compound	case	method	N(E) within ~0.2 eV of E$_{F}$ [states/eV per atom]	ΔE vs. the undeformed cell [meV per atom]	mean normal membrane stress (tension positive) [N/m]
HfTaSSe3	sheet, -0.8% biaxial strain in its plane	GGA-PBEsol	0.329	1.459	-0.827